Calculated properties

hydroxylated (001) surface of anatase TiO2 with 4.7 terminal OH groups per nm², F atom (bonded to Xe, and to Ti of the surface) of intact adsorbed XeF2, coverage = 0.78/nm2
functional: r2SCAN+rVV10
remark: the real surface's full reconstruction is left out; at best metastable, as a reacted form is lower
bond distance R(F–Xe): 2.02 angstrom
F–Ti bond length to the surface: 2.48 angstrom
vertical distance above the highest heavy atom of the adsorbate-free surface: 0.7 angstrom